Calculated properties

1. amorphous Si3N4, reaction Si-N + NH3 → Si-NH2 + H-N of one molecule with one Si-N bond, mean over 3 typical bonds: r2SCAN on r2SCAN+rVV10 geometries (remark: barely checked against measurements; a learned potential made the glass; probably about 0.2 eV too low, to judge by coupled cluster on molecules; many such bonds gave no path; at some sites the attacked bond doesn't fully break; at some sites a higher saddle may lie on the way; at some sites it includes the molecule's move from another atom, where it may react more easily; at some sites the molecule is no longer intact at the start) transition-state energy above the molecule's lowest state beside the bond 1.10 eV
2. otherwise H-saturated Si(001)(2×1), reaction CH3* + H* → CH4(g) (recombinative desorption) at neighbouring atoms of two dimers in one row (Si-CH3 and Si-H), 2.36 nm² cell: ωB97M-V//r2SCAN+rVV10 with a CCSD(T) cluster correction (remark: r2SCAN+rVV10 missed its lab check on barriers; a state with two lone dangling bonds may have a lower, spin-polarized form) activation energy 3.44 eV
3. amorphous SiO2 with 4.1 OH per nm², reaction hexyne → C6H10(HO)* (in which the surface's Si-O bond parts, with what it took from the surface in brackets; hexyne = 3-hexyne), 1.45 nm² cell: optB88-vdW//r2SCAN+rVV10 (remark: r2SCAN+rVV10 missed its lab check on barriers; one patch of a glass that a learned potential made; the slab has a lower form) transition-state energy relative to the adsorbed state 2.02 eV, ΔE‡ relative to the separated reactants 1.01 eV
4. amorphous Al2O3 with 7.2 OH/nm², reaction O-[C3H9Si]* + Mo(NtBu)2(NMe2)2 → O-Mo(NtBu)2(NMe2)* + [C3H9Si]NMe2 (Mo(NtBu)2(NMe2)2 = bis(tert-butylimido)bis(dimethylamido)molybdenum) at a full inhibitor layer of (dimethylamino)trimethylsilane (bound by SiMe3(NMe2) + H* → SiC3H9* + C2H7N; 2.7 per nm²), 1.11 nm² cell: ωB97M-V//r2SCAN+rVV10 (remark: not checked against measurements; crowded by its periodic images; one patch of a glass that a learned potential made; the slab has a lower form) transition-state energy relative to the adsorbed state 2.11 eV
5. H-terminated Si(110), reaction H* + H* → H2(g) (recombinative desorption) at two bonded surface atoms (Si-H and Ge-H), 1.25 nm² cell: RPBE//r2SCAN+rVV10 (remark: r2SCAN+rVV10 missed its lab check on barriers; a higher saddle may lie on the way; other bonds change too; the surface rearranged as it relaxed) activation energy 2.23 eV, activation energy of the reverse reaction starting from the adsorbed products 0.82 eV